When Ce2PbN2(101) surface in I4/mmm is calculated with r²SCAN (remark: perhaps lowered by a distortion), the E_surf is 0.74 J m⁻².

When Tl2Pd in Fm-3m is calculated with r2SCAN+rVV10, the ΔHf is -0.13 eV/atom.

When TlBO3 in Cmcm is calculated with HSE, the computed energy gap is 2.13 eV.

We ran r2SCAN+rVV10 on InAlI4 in I-4 and found that its ΔHf is -0.66 eV/atom.

We ran r2SCAN+rVV10 on ordered Ba0.5Sr0.5Cu2Se2 in Pmn2_1 and found that its magnetic moment per atom is 0.00 μ_B/atom.

When PbPd6Ca in P4/mmm is calculated with r²SCAN, the calculated density is 10.82 g/cm3, the ΔE vs. competing phases is 28 meV per atom, the cohesive energy (E_coh) is 4.10 eV/atom and the electronic density of states at the Fermi level N(EF) is 0.44 per eV per atom.

We ran HSE06 level and multiphonon plus radiative capture, with detailed balance on magnesium in Al16Ga20N36 and found that its DLTS peak position is 189 K.

We ran r²SCAN on Ir2HfMgSb2 in P-4m2 and found that its computed energy gap is 0.00 eV.